Calculated properties

| formula | space group | functional | result |
|---|---|---|---|
| BaMnP$_{2}$ | Imm2 | DFT (r2SCAN) | cell volume per atom 23 Å³ per atom |
| CaPd2AuAs | P4/nmm | DFT (r2SCAN) | E$_{f}$ -0.7 eV/atom |
| K$_{2}$Na$_{2}$Gd$_{4}$Nb$_{2}$O$_{13}$ | C2/c | DFT (r2SCAN) | magnetization M 0.0 Bohr magnetons per atom |
| LiBC3 | Cmmm | DFT (PBEsol) | E$_{f}$ -0.2 eV/atom |